Calculated properties

CHGNet 0.3.0 (machine-learned potential) run on rhombohedral Sb2RuFeO6 (R3) finished: lowest zone-center optical phonon frequency (negative if imaginary) = -58.44 1/cm
DFT-PBEsol run on cubic intermetallic TiCo (Pm-3m), (001) plane strained biaxially by +0.75% (remark: without LO-TO splitting) finished: highest optical phonon frequency at Γ = 233 1/cm